First-principles data

formula & symmetry & case & functional & result \\
\hline
tetragonal Al4CoNi3 & P4/mmm & under 1.5 GPa pressure & MEAM (force field) & volume per atom 11.8 Å³/atom \\
trigonal Al2LuO6Y & P-3m1 & - & MACE-MPA-0 (machine-learned potential) & formation energy from the elements -3.43 eV per atom \\
trigonal SSeZn2 & P3m1 & uniaxial strain ε = +3% along [11-20] & PET-OMat-S (machine-learned potential) & energy difference ΔE with respect to the unstrained lattice 4.803 meV atom⁻¹; σ (uniaxial, tension positive) 2.295 GPa \\
trigonal CdHg3S2Se2 & P3m1 & under 8 GPa pressure & Stillinger-Weber (force field) & volume per atom 23.6 Å³/atom \\